First-principles data

AuGa2 (Fm-3m) was studied in r2SCAN, harmonic, where its root-mean-square displacement of Au along one axis at 298 K by r2SCAN equals 0.119 Å.
Within r2SCAN, harmonic, tetragonal Na2Au (I4/mcm) is found to have a root-mean-square displacement of Au along one axis at 298 K by r2SCAN of 0.128 Å.